First-principles data

Task: estimate the ωB97X-D3(BJ) result for the homogeneous gas reaction in which CoH(PF3)3 oxidatively adds CH4 to afford CoH2(CH3)(PF3)3.
Answer: Hirshfeld stockholder charge of the first reactant's cobalt atom -0.18 e, separation between the C and H atoms of the second reactant's reacting bond 1.10 Å, Mayer bond order in reactant 2 of the C–H bond involved in the reaction 1.00 and charge on the carbon centre in the second reactant by Hirshfeld partitioning -0.17 e